| Formula | Space group | Case | measured | Method | Calculated E_gap [eV] |
|---|---|---|---|---|---|
| A-site-ordered spinel CuInCr4Se8 | - | spins up-up-down-down | - | HSE06 hybrid DFT | 1.0 |
| trigonal Sc3As2Se | P-3m1 | - | - | HSE03 | 0.0 |
| monoclinic bismuth tantalate | C2/m | - | BiTaO4 (phase not stated): band gap 2.7 eV | rev-vdW-DF2 | 1.7 |
| hexagonal Co3Ru | P-6m2 | - | - | r²SCAN+rVV10 | 0.0 |
| triclinic Zn2Si2PSb2As | P1 | P1 order with 50% unlike pairs | - | HSE06 hybrid DFT | 0.9 |
| monoclinic Cu2Al9 | P21/c | +4.5% shear strain between [010] and [100] | - | GAM | 0.0 |
| monoclinic Ge5Si7C4 | Pm | +2% uniaxial strain along [001] | - | optPBE-vdW | 0.0 |
| CrOsCo4Al2 | R-3m | - | - | HSE06 hybrid DFT | 0.0 |
| rhombohedral WC2 | R-3m | - | - | r2SCAN meta-GGA | 0.0 |
| monoclinic InHfZr2N4 | P2/m | - | - | DFT (PBEsol) | 0.0 |
| monoclinic C6H4Br2O2Se | Pc | - | - | HSE06+D3 | 4.1 |
| trigonal BeCdHgSe3 | P3m1 | -0.5% biaxial strain in the (0001) plane | - | r2SCAN meta-GGA | 0.7 |